Crystal, Symmetry, Theory, Remark, Result, experiment
GeB2F8, #5, r2SCAN+rVV10 and r2SCAN, signs depend on the cell's orientation, piezoelectric strain tensor component d14 -13.7 pC/N; piezoelectric strain tensor component d16 59.2 pC/N; piezoelectric strain tensor component d21 2.8 pC/N; piezoelectric strain tensor component d22 -0.5 pC/N; piezoelectric strain tensor component d23 7.5 pC/N; piezoelectric strain tensor component d25 -3.3 pC/N, -
neodymium formate, #160, DFT (r2SCAN), signs depend on the cell's orientation, piezoelectric strain tensor component d15 -7.3 pC/N; piezoelectric strain tensor component d22 4.1 pC/N; piezoelectric strain tensor component d31 0.4 pC/N; piezoelectric strain tensor component d33 -3.1 pC/N, -
Y11La5O24, #1, DFT (r2SCAN), signs depend on the cell's orientation, piezoelectric strain tensor component d11 -0.1 pC/N; piezoelectric strain tensor component d12 0.0 pC/N; piezoelectric strain tensor component d13 -0.2 pC/N; piezoelectric strain tensor component d14 0.4 pC/N; piezoelectric strain tensor component d15 0.5 pC/N; piezoelectric strain tensor component d16 -0.3 pC/N, -
lithium thioantimonite, #33, DFT (r2SCAN), signs depend on the cell's orientation, piezoelectric strain tensor component d15 1.3 pC/N; piezoelectric strain tensor component d24 -6.5 pC/N; piezoelectric strain tensor component d31 7.6 pC/N; piezoelectric strain tensor component d32 -1.0 pC/N; piezoelectric strain tensor component d33 -6.9 pC/N, -
vanadyl molybdate, #8, r2SCAN+U and HSE06, signs depend on the cell's orientation, piezoelectric strain tensor component d11 2.1 pC/N; piezoelectric strain tensor component d12 1.4 pC/N; piezoelectric strain tensor component d13 5.5 pC/N; piezoelectric strain tensor component d15 -13.2 pC/N; piezoelectric strain tensor component d24 -1.2 pC/N; piezoelectric strain tensor component d26 26.0 pC/N, -
Al2GeSe, #122, DFT (r2SCAN), signs depend on the cell's orientation, piezoelectric strain tensor component d14 5.4 pC/N; piezoelectric strain tensor component d36 4.0 pC/N, -
InLa5Te8, #82, r2SCAN+rVV10 and r2SCAN, signs depend on the cell's orientation, piezoelectric strain tensor component d14 -12.1 pC/N; piezoelectric strain tensor component d15 -5.8 pC/N; piezoelectric strain tensor component d31 0.6 pC/N; piezoelectric strain tensor component d36 -12.9 pC/N, -
CuBi3SrS6, #26, DFT (r2SCAN), signs depend on the cell's orientation, piezoelectric strain tensor component d15 78.7 pC/N; piezoelectric strain tensor component d24 1.3 pC/N; piezoelectric strain tensor component d31 2.1 pC/N; piezoelectric strain tensor component d32 -2.6 pC/N; piezoelectric strain tensor component d33 3.1 pC/N, -
indium sulfide, #9, r2SCAN+rVV10 and r2SCAN, signs depend on the cell's orientation, piezoelectric strain tensor component d31 -2.2 pC/N; piezoelectric strain tensor component d32 -1.6 pC/N; piezoelectric strain tensor component d33 4.8 pC/N; piezoelectric strain tensor component d35 3.3 pC/N, -
Li4ZnN6H12, #20, DFT (r2SCAN), signs depend on the cell's orientation, piezoelectric strain tensor component d14 -1.2 pC/N; piezoelectric strain tensor component d25 2.1 pC/N; piezoelectric strain tensor component d36 -0.2 pC/N, -
ZnCdSi2P4, #82, DFT (r2SCAN), signs depend on the cell's orientation, piezoelectric strain tensor component d14 1.1 pC/N; piezoelectric strain tensor component d15 0.2 pC/N; piezoelectric strain tensor component d31 0.0 pC/N; piezoelectric strain tensor component d36 -1.1 pC/N, -
Ga3CuP2Se2, #115, DFT (r2SCAN), signs depend on the cell's orientation, piezoelectric strain tensor component d15 -1.2 pC/N; piezoelectric strain tensor component d31 -0.6 pC/N, -
Ga2Ag2TeS3, #5, DFT (r2SCAN), signs depend on the cell's orientation, piezoelectric strain tensor component d34 7.4 pC/N; piezoelectric strain tensor component d36 6.6 pC/N, -
La2AgGaS5, Cmc21, DFT (r2SCAN), signs depend on the cell's orientation, piezoelectric strain tensor component d15 -1.7 pC/N; piezoelectric strain tensor component d24 12.0 pC/N; piezoelectric strain tensor component d31 -1.4 pC/N; piezoelectric strain tensor component d32 8.9 pC/N; piezoelectric strain tensor component d33 -4.4 pC/N, -
β-Ga2Se3, Cc, DFT (r2SCAN), signs depend on the cell's orientation, piezoelectric strain tensor component d11 -2.9 pC/N; piezoelectric strain tensor component d12 1.9 pC/N; piezoelectric strain tensor component d13 0.7 pC/N; piezoelectric strain tensor component d15 -0.2 pC/N; piezoelectric strain tensor component d24 5.2 pC/N; piezoelectric strain tensor component d26 2.7 pC/N, -
Mg2ZnWN4, I-42m, DFT (r2SCAN), signs depend on the cell's orientation, piezoelectric strain tensor component d14 -4.7 pC/N; piezoelectric strain tensor component d36 -3.5 pC/N, -
Li2ZnGeS4, Pc, DFT (r2SCAN), signs depend on the cell's orientation, piezoelectric strain tensor component d11 -4.2 pC/N; piezoelectric strain tensor component d12 1.2 pC/N; piezoelectric strain tensor component d13 3.9 pC/N; piezoelectric strain tensor component d15 -0.6 pC/N; piezoelectric strain tensor component d24 0.6 pC/N; piezoelectric strain tensor component d26 7.6 pC/N, -
GaInSiF6, #156, DFT (r2SCAN), signs depend on the cell's orientation, piezoelectric strain tensor component d15 -22.0 pC/N; piezoelectric strain tensor component d22 -29.3 pC/N; piezoelectric strain tensor component d31 14.5 pC/N; piezoelectric strain tensor component d33 18.5 pC/N, -
rhombohedral barium titanate, -, DFT (r2SCAN), signs depend on the cell's orientation, piezoelectric strain tensor component d15 -288 pC/N; piezoelectric strain tensor component d22 81.1 pC/N; piezoelectric strain tensor component d31 -5.4 pC/N; piezoelectric strain tensor component d33 -12.9 pC/N, "piezoelectric coefficient d33 400 pC/N (rhombohedral, single crystal, approximate, engineered-domain crystal poled along [001]c, below room temperature, strain versus E-field slope)"
ScFe2BiO6, #146, r2SCAN+U and HSE06, signs depend on the cell's orientation, piezoelectric strain tensor component d11 1.0 pC/N; piezoelectric strain tensor component d14 0.6 pC/N; piezoelectric strain tensor component d15 10.8 pC/N; piezoelectric strain tensor component d22 2.4 pC/N; piezoelectric strain tensor component d31 1.4 pC/N; piezoelectric strain tensor component d33 7.9 pC/N, -
HgCdS2, Pna21, r2SCAN+rVV10 and r2SCAN, signs depend on the cell's orientation, piezoelectric strain tensor component d15 25.1 pC/N; piezoelectric strain tensor component d24 22.9 pC/N; piezoelectric strain tensor component d31 7.6 pC/N; piezoelectric strain tensor component d32 7.8 pC/N; piezoelectric strain tensor component d33 -14.4 pC/N, -
SnCu2BaSeS3, #1, r2SCAN+rVV10 and r2SCAN, signs depend on the cell's orientation, piezoelectric strain tensor component d21 3.4 pC/N; piezoelectric strain tensor component d22 -4.8 pC/N; piezoelectric strain tensor component d23 2.1 pC/N; piezoelectric strain tensor component d24 -8.8 pC/N; piezoelectric strain tensor component d25 0.2 pC/N; piezoelectric strain tensor component d26 5.2 pC/N, -
SnBeAg2S4, #121, DFT (r2SCAN), signs depend on the cell's orientation, piezoelectric strain tensor component d14 7.6 pC/N; piezoelectric strain tensor component d36 3.7 pC/N, -
AlInMnTe4, #82, r2SCAN+rVV10 and PBEsol+U, signs depend on the cell's orientation, piezoelectric strain tensor component d14 -3.5 pC/N; piezoelectric strain tensor component d15 0.9 pC/N; piezoelectric strain tensor component d31 1.2 pC/N; piezoelectric strain tensor component d36 -6.4 pC/N, -